Within r2SCAN+rVV10, Al₂Co₃B₂ (space group Cmmm) (remark: doubtful: it includes the strain energy of another functional's geometry) is found to have an E_f of -0.33 eV per atom.
NbTiZrN₃ (space group P3m1) was studied in HSE06 hybrid DFT, where its E_f equals -1.56 eV per atom.
Within r2SCAN meta-GGA, LuVO4 (space group Cmcm) is found to have an E_f of -3.18 eV per atom.
Within HSE06 hybrid DFT, ordered Ti₀.₇₅Zr₀.₂₅C (space group P6̄m2) (remark: doubtful: it includes the strain energy of another functional's geometry) is found to have an E_f of -0.82 eV per atom.
Within PBEsol+D3(BJ), AuKS₂ (space group P4/mbm) (remark: doubtful: it includes the strain energy of another functional's geometry) is found to have an E_f of -0.66 eV per atom.
Within PET-OMat-S (machine-learned potential), ordered Sc₀.₅Ga₀.₅N (space group R3m) is found to have an E_f of -1.04 eV per atom.
Ge₅HfN₈ (space group R3̄m) was studied in DFT (PBEsol) (remark: doubtful: two programs disagree under PBEsol), where its E_f equals -0.26 eV per atom.
Pt₂TaZn (space group Pmm2) was studied in r2SCAN meta-GGA, where its E_f equals -0.57 eV per atom.
Within r2SCAN-L, Au₂RhSc (space group I4/mmm) is found to have an E_f of -0.61 eV per atom.
TiRuRhIn (space group F-43m) was studied in PET-MAD-S 1.6 (machine-learned potential), where its E_f equals -0.67 eV per atom.
Within PET-MAD-S 1.6 (machine-learned potential), GaCa₄P (space group P4/mmm) is found to have an E_f of -0.74 eV per atom.
YIrAl4Si2 (space group P4/mmm) was studied in DFT-LDA, where its E_f equals -0.58 eV per atom.
InTi₄GeN₂ (space group P6̄m2) was studied in r2SCAN+D3(BJ)-ATM, where its E_f equals -1.29 eV per atom.
Bi₄SSeTe₄ (space group Cm) was studied in SevenNet-0+D3(BJ) (machine-learned potential), where its E_f equals -0.30 eV per atom.
FeTi₃ (space group Immm) was studied in optB88-vdW, where its E_f equals -0.23 eV per atom.
PdBa (space group R3̄m) was studied in DFT (PBEsol), where its E_f equals -0.45 eV per atom.
Within HSE06 hybrid DFT, RhMgSi (space group P6̄2m) (remark: doubtful: it includes the strain energy of another functional's geometry) is found to have an E_f of -0.69 eV per atom.
Within optPBE-vdW, In₄BAs₃Sb₂ (space group Cm) (remark: doubtful: it includes the strain energy of another functional's geometry) is found to have an E_f of 0.06 eV per atom.
CuAsTe (space group P3̄m1) was studied in r2SCAN+SOC, where its E_f equals -0.02 eV per atom.
Within r2SCAN+SOC, K4Cu3Ag (space group Pmm2) is found to have an E_f of 0.30 eV per atom.
Within MS1, silver aluminum selenide (space group Pmn2₁) is found to have an E_f of -0.55 eV per atom.
half-Heusler MgNaP was studied in RPA@r2SCAN, where its E_f equals -0.70 eV per atom.
AuSrF₅ (space group P1̄) was studied in SevenNet-0 (machine-learned potential), where its E_f equals -2.25 eV per atom.
Within WC, TlInSe2 (space group R3m) (remark: doubtful: it includes the strain energy of another functional's geometry) is found to have an E_f of -0.48 eV per atom.